Simulation summary

## 4H-carborundum, P_{C}–V_{Si} pair, 4H polytype, charge -3, on the Si site with 4 C at 1.88 to 1.89 Å and the C site with 4 Si at 1.89 Å, atom: P with 3 Si at 2.18 Å, part of the defect
PBEsol ΔSCF on r²SCAN geometries results
remark: such values missed their lab check, which had only other elements
core-level P 2p binding-energy shift (relative to P on Si's site at charge +1): -4.99 eV

## cubic indium monophosphide [F-43m], Hf_{In}, charge +1, atom: P with 1 Hf at 2.50 Å and 3 In at 2.60 to 2.61 Å, 2.5 Å from the defect
PBEsol ΔSCF on r²SCAN geometries results
remark: such values missed their lab check, which had only other elements; one k-point can split like atoms by about 0.3 eV
core-level P 2p binding-energy shift (relative to the perfect crystal): 0.19 eV

## zinc-blende ZnS [F-43m], P_{S}, charge +3, atom: P with 2 S at 2.17 to 2.18 Å and 2 Zn at 2.35 to 2.47 Å, part of the defect
r²SCAN ΔSCF results
remark: such values missed their lab check, which had only other elements
core-level P 2p binding-energy shift (relative to P on S's site at charge -1): 4.62 eV
initial-state part of the P 2p shift (relative to P on S's site at charge -1): 4.57 eV
final-state (screening) part of the P 2p shift (relative to P on S's site at charge -1): 0.05 eV